First-principles data

## tetragonal P42/nmc ZrO2 with Sr and Ta substituting 3.12% and 6.25% of the cations, respectively, stress-free, one quasi-random Zr29Ta2SrO64 cell
r2SCAN results
remark: the same calculation in r2SCAN+rVV10 missed its lab check; the tetragonal cell is distorted, and is tetragonal only on average
mean static permittivity (at fixed strain): 48.1
lowest principal static permittivity (at fixed strain): 20.3
middle principal static permittivity (at fixed strain): 60.1
highest principal static permittivity (at fixed strain): 64.0

## gaseous WSCl2⁻, doublet, anion of: dichlorosulfidotungsten
PBE0-D3(BJ)//ωB97X-D3(BJ) results
remark: a ground state's spin is unsure
electronic energy of the quartet relative to the doublet: -0.14 eV

## Ge (Fd-3m) with Sn on 1.56% of the Ge sites (6.8×10²⁰ cm⁻³), periodic array of neutral dopants, at the undoped r2SCAN lattice, no spin-orbit coupling, conduction band edge taken at L
LAK on r2SCAN geometries results
remark: not checked against measurements
band velocity relative to the undoped band's (corrected for the array's band folding, conduction band, at the level that one electron per dopant would reach): 1
spectral weight kept by the unfolded band (conduction band, at the level that one electron per dopant would reach): 97 %
share of the band on Sn (conduction band, at the level that one electron per dopant would reach): 0.8 %
share of the band on the replaced atom before doping (conduction band, at the level that one electron per dopant would reach): 1.6 %

## Mg2Rh (I4/mmm, #139)
RPBE results
lattice constant a: 3.2326 Å
lattice constant c: 10.288 Å

## 4H-SiC, Nb_{Si} center, 4H polytype, quasi-cubic (k) Si site, charge +1, no free-carrier scattering, averaged over directions
PBEsol (partly with r2SCAN force constants) + T-matrix and Boltzmann transport results
remark: the same calculation in r2SCAN missed its lab check on dopants that give free carriers; the defect's scattering is probably a little low; from a small supercell, whose images affect the defect strongly
threshold defect concentration (lowering the lattice thermal conductivity at 300 K by 10%): 1.4e+18 cm⁻³
threshold defect concentration (lowering the lattice thermal conductivity at 300 K by 50%): 4.2e+19 cm⁻³

## elementary step CH4* → CH3* + H* on CH3-precovered Rh(111) (7.9 CH3/nm²), 1.01 nm² cell
harmonic transition-state theory on r2SCAN+rVV10//rev-vdW-DF2 results
remark: the same calculation in rev-vdW-DF2 missed its lab check on clean surfaces' barriers; the layer rearranges into a higher form than its reference, and a lower one may exist; the barrier may be too high, as the path starts above the reactants' lowest state; the search may have missed a lower arrangement of the layer; the slab's lower magnetic state isn't used
log10 of the backward rate constant in s⁻¹ (300 °C, per site at unit coverages): 10.2

## polar orthorhombic (Pca21) ZrO2 with Ga on 6.25% of the cation sites and compensating vacancies on 1.56% of the O sites, stress-free, one quasi-random Zr30Ga2O63 cell
HSE06 on r2SCAN+rVV10 geometries results
remark: not checked against measurements
computed band gap (counting any defect levels): 5.14 eV

## a-SiO2 with an OH site density of 4.1 sites/nm², reaction O-H* + HfCpCl3 → O-HfCl3* + CpH (HfCpCl3 = trichloro(cyclopentadienyl)hafnium), 1.45 nm² cell
ωB97M-V//r2SCAN+rVV10 results
remark: r2SCAN+rVV10 missed its lab check on barriers; one patch of a glass that a learned potential made; the adsorbed and transition states count from slightly different forms of the surface; the reference surface relaxed to a lower form; the slab has a lower form
activation barrier (from the adsorbed state): 1.41 eV

## Ga-Zn-O in the amorphous phase (Ga:Zn at. ratio 2:1), H atom (neighbours Zn at 1.79 Å (which has 4 O), Zn at 1.93 Å (4 O); nearest O at 2.31 and 2.39 Å) with the most spin in its sphere at interstitial H (charge 0; as H on metal; nearest metals Zn at 1.8 Å, Zn at 1.9 Å, Zn at 2.8 Å, Zn at 3.1 Å and Ga at 3.3 Å)
LAK on r2SCAN geometries results
remark: a learned potential made the glass; this form is never the stable one in HSE06
net s spin on the atom (in its PAW sphere): 0.244 electrons

## gaseous InF2(NH2), name: amidodifluoroindium
ωB97X-D3(BJ) results
Hirshfeld charge on the In atom: 0.87 e
Hirshfeld charge on each F atom: -0.36 e
Hirshfeld charge on the amido ligand: -0.15 e

## β-Si3N4(0001) with 6.0 NH2 and 6.0 NH per nm², Cl atom (in Cl4Si2; bonded to Si; Cl-Si 2.11 Å; one of 3 alike) of the adsorbed product of the step N-H* + N-Si(SiCl3)Cl2* → (N)2Si(SiCl3)Cl* + HCl (earlier: Si2Cl6 binds at N-H and loses Cl as HCl; SiCl3 = trichlorosilyl), coverage 0.67 per nm²
r2SCAN on r2SCAN+rVV10 geometries results
remark: the product may have lower forms
Bader charge of Cl (ground state): -0.75 e
Bader charge of Cl (with the core hole, counting its charge): 0.00 e
adsorbate's gain of Bader electrons with the core hole (which overstates the charge transfer): 0.15
range of the initial-state Cl 2p3/2 shifts over the like atoms (highest less lowest): 0.20 eV

## 14-cation-layer α-Ga2O3(01-12) slab (corundum, R-3c) in vacuum, indexed on a 5.0 × 5.0 × 13.4 Å cell, bare
r2SCAN+rVV10 results
remark: not checked against measurements
surface energy (mean of both faces): 1.78 J/m2
energy relative to the bulk β (C2/m) phase: 209.9 meV per cation
energy of the crystal that it was cut from relative to the bulk β (C2/m) phase: -1.3 meV per cation
magnitude of the difference between its faces' vacuum levels: 0.00 eV

## ionizing electron–SeH(CF3) collision producing SeH + CF3⁺ + 2e in the gas phase
ωB97M-V//ωB97X-D3(BJ) results
remark: not checked against measurements
thermochemical threshold energy at 0 K: 11.65 eV

## aqueous cleavage of the Si-H bond of Si-H at a corner of a ten-atom cage cut from silicon and capped with H, as on a (111) face (a cluster model of silicon) by F⁻, 3 further explicit waters, etchant at 1 mol/L, associative path
ωB97M-V/C-PCM//B3LYP-D4 results
remark: this method missed its lab check; the change with temperature is unreliable
log10 of the Eyring rate per bond in s⁻¹ (80 °C, 1 mol/L of etchant): -9.5

## perovskite-type SrTiO3, (111) film at -1% biaxial strain, space group C2/c, pseudocubic axes a ≤ b ≤ c
r2SCAN+rVV10 results
remark: not checked against measurements; its symmetry isn't settled
lattice constant a: 3.876 Å
lattice constant b: 3.876 Å
lattice constant c: 3.886 Å
volume per formula unit: 58.37 Å³
mean bond angle at the anions that join octahedra: 172.7 degrees
largest deviation of a cell angle from 90°: 0.7 degrees

## ZrO2 (Pca2_1, #29), Sc_{Zr} center
DD-RSH-CAM results
remark: less sure for a partly filled d or f shell; this method missed its lab check
transition level above valence band (+1/-1): 1.77 eV
transition level below conduction band (+1/-1): 4.70 eV

## amorphous SiO2 layer between (110)-oriented molybdenum electrodes with an additional 1.8 oxygen atoms per square nanometre, O atom (bonded to 1 Si at 1.65 Å and 3 Mo at 2.17 to 2.44 Å; 1.5 Å into the amorphous SiO2 from the electrode's outer plane) in a stack
LAK ΔSCF on r2SCAN geometries results
remark: atoms' shifts narrowly missed their lab check; one small model of the interface; the stack has a lower, rebuilt form; the oxide's binding energies are probably too high
core-level O 1s binding energy (from the Fermi level, calibrated to one measured line): 531.60 eV

## Sr + W system (two neutral atoms in free space), lowest electronic state found, head-on collision, by centre-of-mass energy
scalar-relativistic PBE0 results
remark: not checked against measurements
distance of closest approach (at 300 eV): 0.940 Å
distance of closest approach (at 1000 eV): 0.695 Å
distance of closest approach (at 3000 eV): 0.513 Å

## dissociative ionization of gaseous SnCl3I into SnCl3 + I⁺ + 2 e⁻ by electron impact
PBE0-D3(BJ)//ωB97X-D3(BJ) results
remark: not checked against measurements
thermochemical threshold energy at 0 K: 12.77 eV

## AuAl2 (Fm-3m, #225), O_{i} center, most stable site, O next to 2 Al, O taken from H2O with release of H2
r2SCAN+rVV10 on rescaled r2SCAN geometries results
remark: not checked against measurements
solution energy (without zero-point energy): 0.58 eV
solution energy (with zero-point energy from r2SCAN): 0.35 eV

## monoclinic HfO2, Ru_{i} center, in its lowest form at each charge
DD-r2SCAN results
remark: the supercell may bias an open shell's anisotropy; not checked against measurements
lowest principal value of the elastic dipole (positive if it expands the crystal) (charge +1, Fermi level at the valence band top): 4.2 eV
middle principal value of the elastic dipole (positive if it expands the crystal) (charge +1, Fermi level at the valence band top): 12.1 eV
highest principal value of the elastic dipole (positive if it expands the crystal) (charge +1, Fermi level at the valence band top): 17.3 eV

## one Sc atom on free-standing graphene with a trivacancy
r2SCAN+rVV10 results
remark: this method missed its lab check
binding energy (at its deepest site, against the free atom, positive if bound): 7.40 eV
energy relative to the free atom (at the transition state for passing through): -7.32 eV
energy relative to bulk Sc (at its deepest site): -3.21 eV
energy relative to bulk Sc (at the transition state for passing through): -3.13 eV
energy relative to an adatom on the pristine sheet (at its deepest site): -5.85 eV
energy relative to an adatom on the pristine sheet (at the transition state for passing through): -5.77 eV

## the gas-phase reaction [La(NH2)3]2 → 2 La(NH2)3
a collision-limit estimate on ωB97M(2)//PBE0-D3(BJ) results
remark: not checked against measurements
log10 of an upper bound on the high-pressure rate constant in s⁻¹ (200 °C): -8.0
log10 of an upper bound on the high-pressure rate constant in s⁻¹ (300 °C): -3.2
log10 of an upper bound on the high-pressure rate constant in s⁻¹ (400 °C): 0.1

## gas-phase ion-pair formation e⁻ + PH2(NMe2) → PH(NMe2)⁺ + H⁻ + e⁻
B2GP-PLYP-D3(BJ)//ωB97X-D3(BJ) results
remark: not checked against measurements
thermochemical threshold energy at 0 K: 9.16 eV

## amorphous phase of In-Ga-Zn-O with 5:1:6 cation stoichiometry, O atom (bonded to 3 In and 1 Zn; 3.32 Å from the defect) at an O vacancy (charge +2; the missing O was bonded to 2 In and 1 Zn; nearest metals Zn at 2.1 Å, In at 2.4 Å, In at 2.4 Å, Zn at 3.0 Å and In at 3.3 Å)
LAK on r2SCAN geometries results
remark: such values missed their lab check; a learned potential made the glass; includes a lasting rearrangement of the glass
quadrupole coupling C_Q of ¹⁷O: 1.83 MHz

## 5-layer stack of BN in Ab Bc Ca Ab Bc stacking, sites lettered from the bottom, anions in capitals
optB86b-vdW results
remark: not checked against measurements
valence band maximum relative to the vacuum above: -5.431 eV
conduction band minimum relative to the vacuum above: -1.553 eV

## wurtzite GaN (P63mc), interstitial N next to interstitial N, charge +2, atom: Ga with 5 N at 1.85 to 2.39 Å and 2 Ga at 2.68 Å, 1.9 Å from the defect
r2SCAN ΔSCF results
remark: such values missed their lab check, which had only other elements
core-level Ga 2p binding-energy shift (relative to the perfect crystal): 1.36 eV
initial-state part of the Ga 2p shift (relative to the perfect crystal): 1.49 eV
final-state (screening) part of the Ga 2p shift (relative to the perfect crystal): -0.13 eV

## zinc blende GaN with Dy on 16.7% of the cation sites, stress-free, one quasi-random Ga40Dy8N48 cell
r2SCAN+rVV10 results
remark: not checked against measurements
energy relative to the wurtzite phase: 45.0 meV per formula unit

## gaseous GeH2Cl, name: chlorogermyl radical
ωB97M-V//ωB97X-D3(BJ) results
change in the cation's energy on relaxing from the neutral's geometry: -1.00 eV
change in the anion's energy on relaxing from the neutral's geometry: -0.78 eV

## wurtzite AlN (P6_3mc, #186), B_{i} center, charge +3, no free-carrier scattering, 1e20 defects/cm³, 300 K, relaxation-time approximation
r2SCAN + T-matrix and Boltzmann transport results
remark: this method missed its lab check on dopants that give free carriers; the defect's scattering is probably a little low
phonon frequency (below which 50% of the heat is carried): 2.8 THz
phonon mean free path (below which 50% of the heat is carried): 880 nm

## tetragonal (P42/nmc) ZrO2:Y with Y at a cation-site fraction of 6.25% and compensating V_O at an O-site fraction of 1.56%, clamped to the polar phase's (001) plane at -3% biaxial strain, in its own lowest orientation, one quasi-random Zr30Y2O63 cell
r2SCAN+rVV10 results
volume per cation site: 32.97 Å³
mean in-plane stress (positive if tensile): -8.7 GPa

## diamond cubic Si, Os_{i} center, charge 0, spin 1, about Td symmetry, nucleus: Os with 10 Si at 2.45 to 2.72 Å, part of the defect and with the most spin
DD-PBE0 on HSE06 geometries results
net spin on the atom (in its Voronoi cell): 0.704 electrons